DFT results

Formula  Symmetry  System  Method  Remark  Result
diffusion of the interstitial B along the Σ9 (221)[1-10] symmetric tilt grain boundary in CsCl-type NiAl  -  -  RPBE  not checked against measurements; some host atoms leave their sites in the lowest form  migration barrier (along [1-10]) 0.64 eV; migration barrier (along [11-4]) 1.02 eV; migration barrier in the easiest direction minus the bulk's 0.47 eV; migration barrier in the easiest direction minus the bulk's, plus the segregation energy -1.19 eV
shorted capacitor of monoclinic (P21/c) ZrO2 (001) between RuAl(110) electrodes  -  8 cation planes thick, clamped to the polar phase's lattice, twofold axis a along the polar phase's long axis, CsCl-type RuAl strained to fit the film, abrupt single-domain model, planes counted from an interface, mean of both sides  r²SCAN+rVV10  not checked against measurements  density of states at the Fermi level in cation plane 1 0.066 per eV per cation; density of states at the Fermi level in cation plane 2 0.0030 per eV per cation; density of states at the Fermi level in cation plane 3 0.00018 per eV per cation; density of states at the Fermi level in cation plane 4 1e-05 per eV per cation
amorphous In-Zn oxide (In:Zn = 1:3)  -  O atom (neighbours Zn at 1.92 Å (which has 4 O), Zn at 1.98 Å (4 O), In at 2.05 Å (6 O), In at 2.10 Å (5 O)), defect-free, quenched sample 5, 1 eV broadening, energy scale calibrated to ZnO's measured peak  r²SCAN with a full core hole  not checked against measurements; a learned potential made the glass  peak cross-section of the O K-edge absorption (1st of 3 peaks) 0.92 Mb; peak cross-section of the O K-edge absorption (2nd of 3 peaks) 0.82 Mb; peak cross-section of the O K-edge absorption (3rd of 3 peaks) 0.40 Mb
In-Zn-O in the amorphous phase (In:Zn at. ratio 2:1)  -  O atom (bonded to 3 In and 1 Zn at 2.01 to 2.26 Å), defect-free, melt-quenched sample 6  LAK on r²SCAN geometries  such values missed their lab check; a learned potential made the glass  quadrupole coupling C_Q of ¹⁷O 2.04 MHz
OsAl  #221  interstitial Br (Br<sub>i</sub>) diffusion, at the top of the highest barrier on the 3D diffusion pathway, 3 Al and 2 Os neighboring Br  r²SCAN  -  vibrational energy ħω of Br in the fixed host (lower of two modes across the path) 37 meV; vibrational energy ħω of Br in the fixed host (higher of two modes across the path) 40 meV
hydroxyl-covered wurtzite-type ZnO(0001) bearing 5.6 bridge-bonded OH groups per square nanometer  -  surface O atom (bonded to 2 H and Zn; donating an H bond to O; 0.6 Å above the adsorbate-free surface's top heavy atom) beside intact adsorbed acetylacetone (enol), θ = 0.92 nm⁻²  r²SCAN+rVV10  the slab has an unscreened polarization field; at best metastable, as a reacted form is lower; a bond of the surface opens  shortest bond length O-H 0.96 Å; longest bond length O-H 1.03 Å; bond length O-Zn 2.09 Å; hydrogen-bond length from H to its acceptor (donated to O) 1.53 Å
pristine (0001) facet of Ti  -  ordered monolayer of the phosphonic acid C12H27O3P (R-PO(OH)2 → RPO3H* + ½ H2, R = dodecyl), grafting density 3.85 molecules/nm², 2 per simulation cell  rev-vdW-DF2  this kind of calculation missed its lab check; r2SCAN+rVV10's magnetism here may be an artefact; such tilts were far too large; a packing that reacted further is lower, so the layer may not last; without spin, though the layer may be magnetic  mean tilt of the tails from the surface normal 46 degrees
N vacancy with 2 F atoms added near the interface between Al<sub>2</sub>O<sub>3</sub> and Al<sub>0.25</sub>Ga<sub>0.75</sub>N(0001)  -  1.5 Å from the Al<sub>2</sub>O<sub>3</sub>/Ga-face Al<sub>0.25</sub>Ga<sub>0.75</sub>N(0001) interface (interface 1), on the Al<sub>0.25</sub>Ga<sub>0.75</sub>N side  HSE  one site in one model; the defect moves or rebonds away from this site; includes a wider rearrangement of the stack; not checked against measurements  binding energy (positive if bound) relative to 2 separate atoms of interstitial F 5.1 Å into the Al0.25Ga0.75N (Fermi level at mid-gap of Al0.25Ga0.75N) 7.13 eV
interstitially incorporated Ag in amorphous La<sub>2</sub>O<sub>3</sub>  -  in the 0 charge state, mean over the most stable site of each cell  r²SCAN+rVV10 on r²SCAN geometries  not checked against measurements; a learned potential made the glass; the glass settled further in some cells  solution energy (against bulk Ag) 1.60 eV; solution energy (against a free Ag atom) -1.57 eV
F_O in a-Ga<sub>2</sub>O<sub>3</sub>  -  E<sub>F</sub> = CBM, chemical-potential references ½F<sub>2</sub>, ½O<sub>2</sub>  r²SCAN  a learned potential made the glass; not checked against measurements  standard deviation over sites of the formation energy (charge +1) 0.33 eV
Cu  Fm-3m  randomly placed Rh atoms on Cu sites, 2.9 per 100 lattice sites, atoms at rest, averaged over directions  r²SCAN + Kubo-Greenwood on PBEsol geometries  -  residual resistivity 9.4 μΩ cm; residual resistivity per defect concentration 3.3 μΩ cm per % of sites
bare β-Si3N4(0001)  -  reacted GaEt3 (split into C2H5Ga (on N) and 2 × C2H5 (on Si)), coverage 0.67 per nm²  r²SCAN on r²SCAN+rVV10 geometries  the surface is metastable, as it has a lower form; other products may be lower  shift of the vacuum level by the adsorbate (relative to the adsorbate-free surface) -0.74 eV